Formula & Space group & Method & Calculated smallest direct gap [eV] & Calculated energy gap including spin-orbit interaction [eV] \\
\hline
C12H10N4 & P21/c, No. 14 & DFT-HSE06 & 3.52 & 3.41 \\